{"compound": "CsTmCdTe3", "space_group": "Cmcm", "method": "r²SCAN+rVV10", "Cs RMS displacement per axis at 298 K [angstrom]": 0.159, "Tm RMS displacement per axis at 298 K [angstrom]": 0.114, "Cd RMS displacement per axis at 298 K [angstrom]": 0.133, "Te RMS displacement per axis at 298 K [angstrom]": 0.117}
{"compound": "tetragonal GaMoO₄F", "space_group": "P4/nmm, no. 129", "system": "hole transport", "method": "r²SCAN + spin-orbit coupling", "thermoelectric power at 900 K and a carrier density of 1e+18 cm⁻³ [uV/K]": 777, "thermoelectric power at 900 K and a carrier density of 1e+19 cm⁻³ [uV/K]": 579, "thermoelectric power at 900 K and a carrier density of 1e+20 cm⁻³ [uV/K]": 382, "thermoelectric power at 900 K and a carrier density of 1e+21 cm⁻³ [uV/K]": 197}
{"compound": "tetragonal Cd₄BeTe₅", "space_group": "I4̄, no. 82", "method": "r²SCAN+rVV10", "mean vibrational wavenumber of the Cd sublattice [cm-1]": 96, "mean vibrational wavenumber of the Be sublattice [cm-1]": 405, "mean vibrational wavenumber of the Te sublattice [cm-1]": 110}
{"compound": "cubic PrCu₃Fe₄O₁₂", "space_group": "Im3̄, no. 204", "method": "r²SCAN+U", "formation energy per atom [eV/atom]": -1.61}
{"compound": "tetragonal NiAl₂O₄", "space_group": "P4₁22, no. 91", "method": "r²SCAN+U", "Ni RMS displacement per axis at 0 K [angstrom]": 0.036, "Al RMS displacement per axis at 0 K [angstrom]": 0.041, "O RMS displacement per axis at 0 K [angstrom]": 0.049}
{"compound": "monoclinic Mg₂Ni₃O₈", "space_group": "C2/m, no. 12", "system": "at 600 K", "method": "r²SCAN+U", "phonon frequency at which cumulative κ_lat reaches 50% of the total [cm-1]": 105, "phonon frequency at which cumulative κ_lat reaches 90% of the total [cm-1]": 251}
{"compound": "NiGeF6", "space_group": "R-3", "system": "at 300 K", "method": "r²SCAN+U", "cutoff frequency for 50% of the phonon heat transport in 100 nm grains [cm-1]": 80, "cutoff frequency for 90% of the phonon heat transport in 100 nm grains [cm-1]": 192}
{"compound": "ZnC2O4", "space_group": "P21/c", "system": "electrons", "method": "r²SCAN + spin-orbit coupling", "thermoelectric power at 600 K and a carrier density of 1e+18 cm⁻³ [uV/K]": -816, "thermoelectric power at 600 K and a carrier density of 1e+19 cm⁻³ [uV/K]": -617, "thermoelectric power at 600 K and a carrier density of 1e+20 cm⁻³ [uV/K]": -419, "thermoelectric power at 600 K and a carrier density of 1e+21 cm⁻³ [uV/K]": -222}
{"compound": "monoclinic PdSb₂S₄", "space_group": "P2₁/c, no. 14", "system": "conduction electrons", "method": "r²SCAN + spin-orbit coupling", "remark": "The undoped crystal's own electrons and holes change the coefficient by 10 μV/K or more up to 10¹⁹ per cm³ at 900 K, and the second set's often at heavier doping and lower temperature too. Those values hang on the gap, and on giving electrons and holes the same relaxation time. r2SCAN usually makes a gap too narrow. HSE06 gives these bands a gap of 1.40 eV", "(S²σ/τ)_max at T = 300 K [×10¹⁰ W/(m K² s)]": 20, "(S²σ/τ)_max at T = 600 K [×10¹⁰ W/(m K² s)]": 47, "(S²σ/τ)_max at T = 900 K [×10¹⁰ W/(m K² s)]": 62}
{"compound": "NaAg(NO2)2", "space_group": "Fdd2", "method": "r2SCAN", "largest component of the Pockels tensor [pm/V]": 5.73, "maximum n³r [pm/V]": 35.0, "largest n³r divided by the dielectric constant along the field [pm/V]": 8.35}
{"compound": "tetragonal ZnInGaSe₄", "space_group": "I4̄, no. 82", "system": "at 600 K", "method": "r²SCAN+rVV10", "intragrain lattice thermal conductivity along a for a grain size of 100 nm [W m-1 K-1]": 2.1, "phonon thermal conductivity in the b direction inside one 100 nm grain [W m-1 K-1]": 2.1, "lattice thermal conductivity along the c axis within a single 100 nm grain [W m-1 K-1]": 1.8}
{"compound": "orthorhombic Cs₃ReO₅", "space_group": "Cmcm, no. 63", "system": "conduction electrons", "method": "r²SCAN + spin-orbit coupling", "(S²σ/τ)_max at T = 300 K [×10¹⁰ W/(m K² s)]": 6.0, "(S²σ/τ)_max at T = 600 K [×10¹⁰ W/(m K² s)]": 6.7, "(S²σ/τ)_max at T = 900 K [×10¹⁰ W/(m K² s)]": 5.9}
{"compound": "monoclinic ZrGe₂O₆", "space_group": "C2/c, no. 15", "method": "HSE06", "ε_inf": 3.09, "refractive index n": 1.76, "birefringence magnitude": 0.057, "normal-incidence reflectivity from ε∞": 0.075, "optical polarizability [Å³ per formula unit]": 12.5}
{"compound": "tetragonal ReNCl₄", "space_group": "I4, no. 79", "system": "hole transport", "method": "r²SCAN + spin-orbit coupling", "remark": "The undoped crystal's own electrons and holes change the coefficient by 10 μV/K or more up to 10¹⁹ per cm³ at 900 K, and the second set's often at heavier doping and lower temperature too. Those values hang on the gap, and on giving electrons and holes the same relaxation time. r2SCAN usually makes a gap too narrow. HSE06 gives these bands a gap of 1.87 eV", "thermoelectric power at 900 K and a carrier density of 1e+18 cm⁻³ [uV/K]": 390, "thermoelectric power at 900 K and a carrier density of 1e+19 cm⁻³ [uV/K]": 649, "thermoelectric power at 900 K and a carrier density of 1e+20 cm⁻³ [uV/K]": 465, "thermoelectric power at 900 K and a carrier density of 1e+21 cm⁻³ [uV/K]": 268}
{"compound": "CaBi2O6", "space_group": "P-31m", "system": "electrons", "method": "HSE06 + spin-orbit coupling", "thermoelectric power at 900 K and a carrier density of 1e+18 cm⁻³ [uV/K]": -517, "thermoelectric power at 900 K and a carrier density of 1e+19 cm⁻³ [uV/K]": -321, "thermoelectric power at 900 K and a carrier density of 1e+20 cm⁻³ [uV/K]": -144}
{"compound": "triclinic SrCaAs₂O₇", "space_group": "P1̄, no. 2", "method": "r2SCAN", "static relative permittivity": 10.0}
{"compound": "tetragonal YNi₄As₂", "space_group": "P4₂/mnm, no. 136", "method": "r2SCAN", "mean vibrational wavenumber of the Y sublattice [cm-1]": 157, "mean vibrational wavenumber of the Ni sublattice [cm-1]": 172, "mean vibrational wavenumber of the As sublattice [cm-1]": 193}
{"compound": "Ba2InGaO5", "space_group": "Imma", "method": "r2SCAN", "root-mean-square displacement of gallium atoms along a at 298 K [angstrom]": 0.067, "root mean square displacement (RMSD) of Ga along the crystallographic b axis at 298 K [angstrom]": 0.067, "root mean square atomic displacement (Ga, ∥ c, 298 K) [angstrom]": 0.070, "root-mean-square displacement of oxygen atoms along a at 298 K [angstrom]": 0.112, "root mean square displacement (RMSD) of O along the crystallographic b axis at 298 K [angstrom]": 0.100, "root mean square atomic displacement (O, ∥ c, 298 K) [angstrom]": 0.104}
{"compound": "tetragonal Er₂MgGe₂", "space_group": "P4/mbm, no. 127", "method": "r2SCAN", "free-carrier plasma frequency [eV]": 2.8, "root-mean-square Fermi velocity [×10⁶ m/s]": 0.53, "ω_log [meV]": 16, "coupling-weighted RMS phonon energy [meV]": 18, "λ⟨ω²⟩ [meV²]": 65, "median phonon energy weighted by α²F(ω)/ω [meV]": 16}
{"compound": "rhombohedral Ga₇Te₁₀", "space_group": "R32, no. 155", "method": "r²SCAN and r²SCAN+rVV10", "remark": "signs depend on the cell's orientation", "lattice contribution to the linear electro-optic coefficient r11 [pm/V]": 0.23, "lattice contribution to the linear electro-optic coefficient r41 [pm/V]": 0.29}
{"compound": "SmCuSn", "space_group": "P63mc", "method": "r²SCAN + spin-orbit coupling", "remark": "The undoped crystal's own electrons and holes change the coefficient by 10 μV/K or more up to 10²⁰ per cm³ at 300 K, up to 10²⁰ at 600 K and up to 10²¹ at 900 K, and the second set's often at heavier doping and lower temperature too. Those values, of which some even have their sign reversed, hang on the overlap, and on giving electrons and holes the same relaxation time. r2SCAN can close a real gap. In the DFT code and without spin-orbit coupling, HSE06 gives these bands no gap", "intrinsic Seebeck coefficient along the a axis at 300 K [uV/K]": -16, "intrinsic Seebeck coefficient along the a axis at 600 K [uV/K]": -26, "intrinsic Seebeck coefficient along the a axis at 900 K [uV/K]": -30, "Seebeck coefficient along c at zero doping and T = 300 K [uV/K]": -25, "Seebeck coefficient along c at zero doping and T = 600 K [uV/K]": -43, "Seebeck coefficient along c at zero doping and T = 900 K [uV/K]": -48}
{"compound": "monoclinic BaMnSi₂S₆", "space_group": "C2/c, no. 15", "system": "at 600 K", "method": "r2SCAN", "lattice thermal conductivity (κl) along [100] [W m-1 K-1]": 0.77, "lattice thermal conductivity along the b axis [W m-1 K-1]": 0.64, "LTC along the c-axis [W m-1 K-1]": 1.1}
{"compound": "hexagonal Ca₃SbBO₃", "space_group": "P6₃/mmc, no. 194", "system": "at 300 K", "method": "r2SCAN", "phonon frequency at which cumulative κ_lat reaches 50% of the total [cm-1]": 57, "phonon frequency at which cumulative κ_lat reaches 90% of the total [cm-1]": 172}
{"compound": "beta-Zn2V2O7", "space_group": "C2/m", "system": "Zn 2p core level, reference: zinc, in space group 194", "method": "r2SCAN", "EB referred to the valence-band maximum (VBM) [eV]": 1019.49, "core-level shift [eV]": -2.31, "initial-state CLS [eV]": -4.20, "final-state contribution to the core-level shift [eV]": 1.88}